At the r²SCAN with half a core hole level, an O atom (neighbours Ga at 1.85 Å (which has 4 O), Ga at 1.91 Å (5 O), Ga at 1.92 Å (4 O)) in amorphous InGaZnO4 of low density (5.24 g/cm³) (defect-free, quenched sample 2, 1 eV broadening, energy scale calibrated to ZnO's measured peak) (remark: such values missed their lab check; a learned potential made the glass) shows an onset of the O K-edge absorption (where the cross-section reaches 0.25 Mb) of 533.22 eV, a centroid of the O K-edge absorption (over 528 to 548 eV) of 539.31 eV, a peak energy of the O K-edge absorption (1st of 4 peaks) of 535.1 eV, a peak energy of the O K-edge absorption (2nd of 4 peaks) of 536.9 eV, a peak energy of the O K-edge absorption (3rd of 4 peaks) of 543.1 eV and a peak energy of the O K-edge absorption (4th of 4 peaks) of 546.7 eV.